Calculated properties

Formula & System & Functional & Remark & Net Ir growth per cycle (200 °C) [atoms/nm²] \\
\hline
thermal ALD of Ir on Ir(111) using Ir(CH2CHCH2)(CO)3 and CH3OH & doses: 10 Pa for 2 s then 100 Pa for 10 s, with 5 s purges & a mean-field microkinetic model on optB88-vdW//rev-vdW-DF2 (worse than guessing on published processes) & this model missed its lab check; the model has no sink for the precursor's carbon, so any that stays limits growth; no growth of Ir, with solid C favoured; that may be false, as this functional puts deposition too far uphill; a gap in growth may be false, as a full layer can jam in the model & 0.14 \\